First-principles data

crystal; symmetry; case; theory; remark; result
Hg2(S2)(SO4); #11; -; G₀W₀@r2SCAN; -; theoretical G₀W₀ quasiparticle band gap 3.65 eV
Co4Pt20SiP3; P4/mmm; -; DFT (r2SCAN); -; bulk modulus 235 GPa
Sr24RhSi7O8; #6; -; r2SCAN+rVV10; the magnetic order is undecided; net spin moment 0.0 μB/atom
Ba13Nb14O42; P-1; -; DFT (r2SCAN); -; net spin moment 0.0 μB/atom
Cs2Ba2HfNb2O10; #42; -; DFT (r2SCAN); -; "percentage of total facet area from the dominant form in the equilibrium morphology 81 %; Wulff shape flatness 7.81"
WRe16OsAs42; #8; -; r2SCAN+rVV10; -; "ρ_calc 10.66 g cm⁻³; energy above the convex hull of competing phases 16 meV per atom; cohesive energy Ec 4.61 eV per atom; density of states at the Fermi level 0.19 per eV per atom"
ZrRhSb; #62; -; DFT (r2SCAN); -; enthalpy of formation -0.9 eV per atom
BeAl2O4; #62; V_Al⁰ defect, at the Al-rich extreme; DFT (r2SCAN); -; ΔEf 12.8 eV
W4CuSi7; #99; -; DFT (r2SCAN); -; net spin moment 0.0 μB/atom
Er2ScAs3; Immm; -; r2SCAN+rVV10; -; V/N 22 Å3/atom
(-111) CaYSi2Te6 surface; #2; -; r2SCAN+rVV10; -; surface energy per unit area 0.4 J/m2
CaGe2S2; #164; -; DFT (r2SCAN); -; enthalpy of formation -1.1 eV per atom
Ti3WC4; Pm-3m; -; DFT (r2SCAN); -; bulk modulus 302 GPa
Mg2CdF6; #136; -; DFT (r2SCAN); -; enthalpy of formation -3.4 eV per atom
Mn3SnBi; #62; -; r2SCAN+rVV10; -; "max. atomic moment 3.90 μ_B; magnetization 0.00 T; magnitude of the spin polarization at the Fermi level 0.00 %; FM stabilisation energy against the most favourable competing order -34 meV per magnetic atom"
SrCuGaTeO6; #2; -; r2SCAN+U; -; V/N 13 Å3/atom
Ca2Ni3; #164; -; r2SCAN+rVV10; -; enthalpy of formation -0.1 eV per atom
Li2RuAl; #225; -; DFT (r2SCAN); -; "ρ_calc 4.71 g cm⁻³; cohesive energy Ec 3.17 eV per atom; density of states at the Fermi level 0.51 per eV per atom"
Cs4MgAl3Si4; P-42m; -; DFT (r2SCAN); -; "shear modulus μ 14 GPa; Young's modulus 32 GPa"
SrIr4PbGe2Si2; #123; -; DFT (r2SCAN); -; net spin moment 0.0 μB/atom
RbCa23Zr3TaO32; #38; -; DFT (r2SCAN); -; "shear modulus μ 69 GPa; Young's modulus 170 GPa"
Sr2RuTaO6; P21/c; (112) surface; DFT (r2SCAN); -; surface energy per unit area 1.4 J/m2
(010) FePd3Cd surface; #65; -; DFT (r2SCAN); -; surface energy per unit area 1.1 J/m2
RhRu3Te8; #148; H_i defect; DFT (r2SCAN); -; "Eb of one added H atom -0.94 eV; excess volume of the cell with one added H atom over the pristine cell 4.1 Å^3; total magnetic moment of the cell with one extra H atom relative to the pristine cell 0.00 μ_B"
LiInS2; #166; -; r2SCAN+rVV10; -; "shear modulus μ 38 GPa; Young's modulus 94 GPa"
CsAcTa2O7; #123; -; DFT (r2SCAN); -; enthalpy of formation -3.2 eV per atom
KMoO2; #166; -; r2SCAN+U; -; "theoretical lowest direct bandgap 3.60 eV; theoretical band-gap energy (incl. SOC) 3.44 eV"
CsRbHf4Zr4N10; P2/m; -; DFT (r2SCAN); -; "shear modulus μ 95 GPa; Young's modulus 240 GPa"
(11-20) WNiP8 surface; #163; non-spin-polarized; DFT (r2SCAN); -; electron work function 5.0 eV
LiSrAs; #62; -; RPBE; -; N adsorption energy (RPBE) 0.97 eV
Rh2SnTe; P21/c; -; r2SCAN+rVV10; -; V/N 19 Å3/atom
La3Si2; R-3; (10-11) surface; DFT (r2SCAN); -; electron work function 3.2 eV